Simulation summary

Crystal	Symmetry	Functional	Remark	Enthalpy of formation [eV/atom]	experiment
KInS₂	I4̄m2	PET-OMat-S+D3(BJ) (machine-learned potential)	-	-1.04	-
Cs₂CdBr	Cmcm	HSE06	-	-0.96	-
GaIn₂SbTe₆	Pm	r2SCAN+rVV10	-	-0.27	-
Cd₃HgSSe₂Te	Cm	PBEsol	-	-0.44	-
BaPb₄SnS₆	C2/m	PET-MAD-S 1.6 (machine-learned potential)	-	-0.95	-
InGaNBi	Pmn2₁	optPBE-vdW	-	0.17	-
TaNbNi₆	Cmmm	PBEsol	-	-0.35	-
CaIr2Ge2	I4/mmm	MACE-MPA-0 (machine-learned potential)	-	-0.66	-
δ′-niobium nitride	-	PET-OMAD-S (machine-learned potential)	-	-1.34	NbN (hexagonal): formation enthalpy = -56.8 kcal/mol
La₄Cr₄SeS	C2/m	r2SCAN	not the ground state; doubtful	-0.38	-
ScHf₂N₃	Immm	rSCAN	-	-2.15	-
Ag3In3TeSe5	Cm	HSE06	-	-0.40	-
Sr2PtCu3	R-3m	r2SCAN+SOC	-	-0.23	-
Mn₃PdAs	P4̄m2	PBEsol	-	0.42	-
Nb₂Se₃Te	P6̄m2	SCAN+rVV10	-	-0.80	-
Zn₄SSe₃	P4̄m2	LDA	doubtful: it includes the strain energy of another functional's geometry	-0.71	-